Calculated properties

1. non-crystalline In2O3, O atom (bonded to 4 In; 3.40 Å from the defect) at an O vacancy (charge 0; the missing O was bonded to 3 In; nearest metals In at 1.5 Å, In at 1.8 Å, In at 3.0 Å, In at 3.6 Å and In at 3.7 Å): LAK on r2SCAN geometries (remark: such values missed their lab check; a learned potential made the glass) nuclear quadrupole coupling constant C_Q of ¹⁷O -3.61 MHz
2. Be4B [P4/nmm], r2SCAN structure: LAK + Boltzmann transport with a constant relaxation time (remark: the same calculation in r2SCAN missed its lab check on Hall coefficients for a constant mean free path; so anisotropic that a polycrystal's value can lie far from the mean) ordinary RH (B ∥ a, B → 0, 295 K) 0.605 ×10⁻¹⁰ m³/C, ordinary Hall resistivity per unit field ρH/B at 295 K for weak B along c (negative for electron-like conduction) -1.05 ×10⁻¹⁰ m³/C, orientationally averaged weak-field ordinary Hall coefficient at 295 K 0.053 ×10⁻¹⁰ m³/C
3. the second transition state in the aqueous cleavage of the Si-N bond of Si(OH)-NH at a corner of the cage Si4(NH)6, whose other corners bear H (a cluster model of silicon nitride) by OH⁻, 3 further explicit waters, etchant at 1 mol/L, associative path; at this point: Si-N breaks and 2 H transfers: ωB97M-V/SMD//B3LYP-D4 WBI(Si–N_leaving) 0.45, net atomic charge of the silicon centre from intrinsic atomic orbitals 1.73 e, net atomic charge of the leaving N from IAO population analysis -1.08 e
4. elementary step N2H4(ad) → NH2NH(ad) + H(ad) on acac-modified Rh(111) (ligand density 1.3 nm⁻²), 1.57 nm² cell, acac: acetylacetonate: harmonic transition-state theory on optB88-vdW//rev-vdW-DF2 (remark: the same calculation in rev-vdW-DF2 missed its lab check on clean surfaces' barriers) log10 k_fwd (s⁻¹) at 200 °C 4.7, log10 k_fwd (s⁻¹) at 300 °C 6.2, log10 k_fwd (s⁻¹) at 400 °C 7.2, log10 kb (s⁻¹ per site, unit coverages) at 300 °C 3.7